Computed values

Compound	Space group	System	Functional	Result
Sb2Se2Te	R3m	uniaxially strained by +1% along [0001]	PBEsol+D3(BJ)	energy relative to the unstrained cell 0.418 meV/atom; uniaxial stress, positive in tension 0.506 GPa
Mg4SeTe3	R3m	(0001)-plane biaxial strain: -2.4%, cell clamped out of plane	DFT-PBEsol	energy relative to the unstrained cell 10.34 meV/atom; mean in-plane stress, positive in tension -2.299 GPa